According to TM, neutral nitrogen on the carbon site (N_C) in Mg2Zr4CN (P-3m1) (32-atom supercell) has a DOS within ~0.4 eV of EF of 0.650 states/eV per atom. At the HSE12 level, Au substituting for Ir in MgIrZn (Imma) (12.5% Au) shows a DOS within ~0.4 eV of EF of 0.289 states/eV per atom. At the DFT-HSE06 level, Ti8Ta8C15N (Fmm2) shows a DOS within ~0.4 eV of EF of 0.220 states/eV per atom. At the DFT (LDA) level, In4Ga3Te6Se (P-1) shows a DOS within ~0.4 eV of EF of 0.446 states/eV per atom.